Compound, Symmetry, System, Method, Remark, Result
bare W(110) versus amorphous Si3N4 with 4.3 NH2 and 4.3 NH per nm², -, "initial uptake of HfCl4 after the inhibitor trimethoxy(propyl)silane (100 Pa; a layer with a one-molecule gap in each cell wherever it stays), precursor at 10 Pa", transition-state theory on rev-vdW-DF2//r²SCAN+rVV10 (no better than guessing on published processes), "this method missed its lab check on sticking probabilities; first steps on ideal surfaces, not a film's selectivity; one patch of a glass that a learned potential made; the slab has a lower form; this approach missed its lab check on selectivity", log10[uptake rate on W(110) / uptake rate on Si3N4] at 150 °C 0.0
pair of neutral Ca and Sc atoms in vacuum, -, "lowest state found, referenced to the free atoms", scalar-relativistic LDA, not checked against measurements, E_int at R = 0.2 Å 8102.8 eV; E_int at R = 0.25 Å 5168.1 eV; E_int at R = 0.3 Å 3399.9 eV; E_int at R = 0.35 Å 2327.5 eV; E_int at R = 0.4 Å 1641.8 eV; E_int at R = 0.45 Å 1189.2 eV
amorphous oxide of Ga and Zn in the atomic ratio 1:1, -, "O atom (bonded to 2 Ga and 1 Zn; 3.67 Å from the defect) at an O vacancy holding two H (charge +2; as one H on metal and a hydroxyl; the missing O was bonded to 2 Ga and 2 Zn; nearest metals Ga at 1.8 Å, Zn at 2.6 Å, Zn at 2.9 Å, Ga at 3.0 Å and Zn at 3.1 Å)", LAK on r²SCAN geometries, such values missed their lab check; a learned potential made the glass, ¹⁷O quadrupole coupling constant (C_Q) 5.03 MHz
"gaseous 1,3-cyclohexadiene (chd)", -, "C atom (bonded to 2 H and 2 C; one of 2 alike), isolated molecule", HSE06 ΔSCF on r²SCAN+rVV10 geometries, -, C 1s core-electron binding energy (CEBE) relative to vacuum after calibration to a single measured line 290.72 eV; C 1s core-level shift with respect to C bound to 4 H atoms in gaseous CH4 -0.12 eV
Al vacancy on Al-terminated fluorite AuAl2(111), -, "bulk-terminated, minimum-surface-energy termination", RPBE, the same calculation in r2SCAN missed its lab check on pure metals' adatoms; this ideal face wouldn't be stable in equilibrium, diffusion barrier E_m 0.72 eV
monoclinic HfO2, P21/c, "Sn on Hf's site next to a vacancy of O, charge +1, spin 1/2, on the O site with 3 Hf at a mean 2.08 Å, about C1 symmetry, nucleus: Sn with 6 O at 2.07 to 2.33 Å, part of the defect and with the most spin", HSE06, this charge is never the stable one, spin density integrated over the atom's Voronoi cell 0.409 electrons; atomic s spin population ρ_s (PAW sphere) 0.243 electrons; atomic p spin population ρ_p (PAW sphere) 0.079 electrons; N_d↑ − N_d↓ in the atom's PAW sphere 0.020 electrons; f component of the site's PAW-sphere spin magnetisation 0.002 electrons
"HBr/TiO2(110) (rutile, 7.8 molecules nm⁻² adsorbed on the clean surface)", -, in-plane supercell area: 1.15 nm2, r²SCAN+rVV10, from a provisional projection; sensitive to the slab's thickness, "average Br–Ti ICOHP of added Br bonded to 1 Ti -4.13 eV; mean BO(Br–Ti) by ICOBI, added Br bonded to 1 Ti 0.99"
+2 charged peroxide defect (self-trapped holes) in amorphous In2O3, -, "charge +2, as a peroxide ion, with O bonded to In at 2.22 Å, In at 2.26 Å, In at 2.29 Å, and O bonded to In at 2.19 Å, In at 2.22 Å", r2SCAN, a learned potential made the glass, internuclear separation of the bonded O–O pair 1.505 Å; highest harmonic vibrational frequency of the defect atoms (host fixed) 860 cm^-1; avg. Bader charge per atom of that O -0.71 e
dissociative ionization of gaseous MoH2Cl3 into MoH2Cl2 + Cl⁺ + 2 e⁻ by electron impact, -, -, B2GP-PLYP-D3(BJ)//ωB97X-D3(BJ), not checked against measurements, thermochemical threshold at 0 K 16.24 eV
MoOBr3 adsorbed on Mo(110), -, -, detailed balance with unit sticking on optB88-vdW//rev-vdW-DF2, the same calculation in rev-vdW-DF2 missed its lab check on binding energies, base-10 logarithm of the desorption rate constant in s⁻¹ at 200 °C -42.0; base-10 logarithm of the desorption rate constant in s⁻¹ at 300 °C -31.4; base-10 logarithm of the desorption rate constant in s⁻¹ at 400 °C -23.9
"methylated a-SiO2 representing SiOCH, with surface densities of 2.8 nm⁻² for Si-CH3 and 1.4 nm⁻² for OH", -, "reaction O-[C3H9Si]* + Ir(acac)3 → O-Ir(acac)2* + [C3H9Si]acac (Ir(acac)3 = tris(acetylacetonato)iridium) at a full inhibitor layer of (dimethylamino)trimethylsilane (bound by SiMe3(NMe2) + H* → SiC3H9* + C2H7N; 0.7 per nm²), 1.45 nm² slab cell, gas phase at 10 Pa", transition-state theory on r²SCAN+rVV10, "not checked against measurements; crowded by its periodic images; from a constrained structure, not a true saddle; one patch of a glass that a learned potential made; the final products' energy is unknown; the slab may have a lower form; with estimated vibrations", "common logarithm of the net per-site reaction rate in s⁻¹ at 150 °C, competition from other reactions ignored -43.7; common logarithm of the net per-site reaction rate in s⁻¹ at 250 °C, competition from other reactions ignored -36.2; common logarithm of the net per-site reaction rate in s⁻¹ at 350 °C, competition from other reactions ignored -31.1"
polar orthorhombic (Pca21) Hf0.5Zr0.5O2 with Ce on 18.8% of the cation sites, -, "stress-free, one quasi-random Hf13Zr13Ce6O64 cell, lowest unconstrained path found for polarization reversal in 32 formula units", PBEsol, not checked against measurements, ferroelectric switching energy barrier 16.0 meV per formula unit
single Re atom on freestanding pristine monolayer GaS, -, at the site with the largest binding energy, r²SCAN+rVV10, -, vertical distance from the sheet midplane 0.00 Å; net atomic charge of Re from Bader analysis -0.40 e; Re magnetic moment (Hirshfeld) 0.59 μ_B; net spin moment 1 μ_B; r_min(Re–Ga) 2.48 Å; r_min(Re–S) 2.66 Å
"fluorinated monoclinic HfO2(-111), with 18.3 F per nm²", -, "reaction Hf(NMe2)* + F* + HNMe2(g) → Hf(NMe2)2* + HF(g) at a top Hf atom (originally bonded to already come out onto the surface, 6.3 Å from its site, and has 6 F), in a rebuilt form of the surface, 1.31 nm² cell", HSE06-D3(BJ)//r²SCAN+rVV10, "not checked against measurements; the surface has many rebuilt forms, and lower ones may exist; the surface is metastable, as it has a lower form", reaction energy of ligand uptake 1.09 eV
α-gallia, -, "Al_Ga, best-case growth conditions for incorporation, μ_Al = -3.27 eV and μ_Ga = -0.17 eV with the elemental standard states as zero", r²SCAN with HSE06 band edges, not checked against measurements, defect formation energy at the valence band maximum (q = +2) -0.60 eV; defect formation energy at the valence band maximum (q = 0) 0.11 eV; defect formation energy at mid-gap 0.11 eV
InGaZnO4 (R3m) with B on 25% of the Ga sites (3.1×10²¹ cm⁻³), -, "crystal with Ga and Zn in separate layers, periodic array of neutral dopants, at the undoped r2SCAN lattice, site symmetry 3m, no spin-orbit coupling", TASK on r²SCAN geometries, not checked against measurements; the valence band edge is ill-defined, ΔE on doping of the lowest split VBM level -0.285 eV; SW of the lowest VBM sublevel 20 %; valence band edge shift due to doping (second split component from the bottom) 0.327 eV; spectral weight of the second-lowest sublevel of the split valence band edge 45 %
V_O with added H near the a-HfO2/a-SiO2 interface, -, "within non-crystalline HfO2, 0.3 Å from interface no. 1", HSE06, one site in one model; its depth differs with its charge, "total spin magnetization in charge state -1 0.00 μ_B; shortest bond length of the H atom, to Hf, charge state -1 1.974 Å; net atomic charge on the H atom from IAO population analysis, charge state -1 -0.27 e"
4H-carborundum, -, "As_Si-N_C pair, 4H polytype, charge +1, spin 1/2, on the hexagonal site of C and the quasi-cubic site of Si, about Cs symmetry, nucleus: C with 4 Si at 1.88 to 1.89 Å, 4.69 Å from the atom with the most spin", HSE06, -, smallest-magnitude principal value of the ¹³C hyperfine tensor 12.4 MHz; intermediate-magnitude principal value of the ¹³C hyperfine tensor 12.5 MHz; ¹³C hyperfine principal value A_zz (largest in magnitude) 17.4 MHz; core-polarization contribution to the ¹³C isotropic hyperfine coupling constant -1.46 MHz
the gas-phase dissociative ionization e⁻ + SnMe3(OiPr) → SnMe2(OiPr)⁺ + CH3 + 2 e⁻, -, -, B2GP-PLYP-D3(BJ)//ωB97X-D3(BJ), not checked against measurements, thermochemical threshold at 0 K 9.22 eV
rearranged NH2/NH-terminated amorphous Si3N4 after adsorption of 1.7 HF/nm², -, in-plane supercell area: 1.16 nm2, HSE06//r²SCAN+rVV10, "a rebuilt layer, which a real surface needn't reach; one patch of a glass that a learned potential made", "ΔV_vac relative to the unmodified surface, referenced to the bulk-like potential in the slab interior -0.06 eV"
gaseous Mo(PF3)4, -, name: tetrakis(trifluorophosphine)molybdenum, binary-encounter-Bethe (BEB) theory on Hartree-Fock orbitals with an ωB97M-V threshold, not checked against measurements; Hartree-Fock's electronic state may differ from DFT's, "electron-impact ionization rate constant (Maxwellian EEDF, T_e = 2 eV) 5.5e-16 m³/s; electron-impact ionization rate constant (Maxwellian EEDF, T_e = 3 eV) 3.6e-15 m³/s; electron-impact ionization rate constant (Maxwellian EEDF, T_e = 5 eV) 2.2e-14 m³/s; electron-impact ionization rate constant (Maxwellian EEDF, T_e = 10 eV) 1.2e-13 m³/s"
trigonal barium silicide, -, structure optimized with r2SCAN, HSE06, -, "ρ₀λ product along a (constant mean free path approximation) 29.7 ×10⁻¹⁶ Ω m²; ρλ along the c axis at constant λ 38.1 ×10⁻¹⁶ Ω m²; resistivity × mean free path (constant MFP, based on direction-averaged conductivity) 32.0 ×10⁻¹⁶ Ω m²"
gas-phase dissociative electron attachment e⁻ + CuMe → Cu⁻ + CH3, -, -, PBE0-D3(BJ)//ωB97X-D3(BJ), not checked against measurements, thermochemical threshold at 0 K 1.21 eV
"P42/nmc tetragonal HfO2:(Ta,N), Ta on 3.12% of cation sites, N on 1.56% of anion sites", -, "zero pressure, one Hf31TaO63N SQS", LDA, "not checked against measurements; the cell is held, and may deform if free", orientationally averaged ε_∞ 5.30
"Si0.75Ge0.25(001) 2×1, Cl-covered, strained to Si, −1.0%", -, "reaction SiH4(g) + Cl* → H* + SiH3Cl(g) (exchange with a surface group; the two bonds swap partners) at a surface Si atom, 2.36 nm² simulation cell", transition-state theory on rev-vdW-DF2//r²SCAN+rVV10, not checked against measurements; one random arrangement of the alloy, log10 of the reaction rate per free site in s⁻¹ from the gas at 1 Torr and 400 °C -7.7; log10 of the reaction rate per free site in s⁻¹ from the gas at 1 Torr and 600 °C -5.2; log10 of the reaction rate per free site in s⁻¹ from the gas at 1 Torr and 800 °C -3.6; log10 of the reaction rate per free site in s⁻¹ from the gas at 1 Torr and 1000 °C -2.5
a shorted capacitor of tetragonal (P4mm) PbTiO3 (001) between Pt(001) electrodes, -, "13 cation planes thick, ending in TiO2, fcc Pt strained to fit the film, abrupt single-domain model", RPBE on r²SCAN+rVV10 geometries, "the same calculation in r2SCAN+rVV10 missed its lab check; a band edge is near the Fermi level in r2SCAN+rVV10, so carriers may spill into the film; includes any change in the interface's bonding", Φ_n(P away from electrode) − Φ_n(P toward electrode) 0.53 eV
one molybdenum atom on an unsupported 1H-WSe2 monolayer with two neighbouring selenium vacancies on the upper side, -, at the first-order saddle point of the penetration path, r²SCAN+rVV10, the top is a crossing of two electronic states, height above the mid-plane of the sheet -2.62 Å; net atomic charge of Mo from Bader analysis 0.77 e; Mo magnetic moment (Hirshfeld) 2.51 μ_B; net spin moment 2 μ_B; r_min(Mo–Se) 2.37 Å; r_min(Mo–W) 2.62 Å
gaseous RuFCl⁺, -, cation of: chlorofluororuthenium, ωB97M-V//ωB97X-D3(BJ), -, spin multiplicity of the ground state 4
"the first transition state in the aqueous cleavage of the Si-H bond of SiH-H on an edge of a ten-atom cage cut from silicon and capped with H, as on a (100) face (a cluster model of silicon) by HF", -, "3 further explicit waters, etchant at 1 mol/L, associative path; at this point: Si-F forms and 2 H transfers", B3LYP-D4/C-PCM, -, Si–H distance to the leaving group 1.490 Å; magnitude of the imaginary wavenumber 447 cm^-1; Si···F distance for the bond being formed 1.920 Å; angle between the forming bond and the leaving-group bond 86 °
8-formula-unit perovskite CaTiO3 cell containing 2 N in place of O and 1 vacant O site, -, "lowest-energy configuration found, zero stress, space group P1, pseudocubic axes with a ≤ b ≤ c", r²SCAN+rVV10, "not checked against measurements; the cell is polar, so this may be a frozen ferroelectric's response; includes local shifts around the defects", ionic contribution to the polarization based on formal charges 7.5 μC/cm2
"Si(100)-(2×1) with two Cl atoms per dimer, one at each end", -, "reacted GaEt3 (split into C4H10ClGa (with Cl from the slab, with no bond to the surface) and C2H5 (on Si)), coverage = 0.85/nm2", r²SCAN on r²SCAN+rVV10 geometries, other products may be lower, adsorption-induced vacuum level shift ΔE_vac (relative to the surface without adsorbate) -0.06 eV
non-crystalline SiC hydrogenated to 42 at.% H (cell formula Si40C44H60), -, "one CO2 molecule, at the migration bottleneck of one glass model, centred 1.48 Å from the nearest atom before gas insertion, tightest contact 2.00 Å from guest C to host H", r²SCAN+rVV10, "not checked against measurements; the glass is a bond-switching model; for the intact gas, which may also react with the glass", "permeation barrier (highest point on the lowest-barrier path through the glass, relative to the free gas) 0.82 eV; bottleneck energy of the easiest diffusion path through the glass, relative to the most stable site 1.21 eV; zero-point energy (ZPE) correction to the energy barrier for permeation 0.04 eV"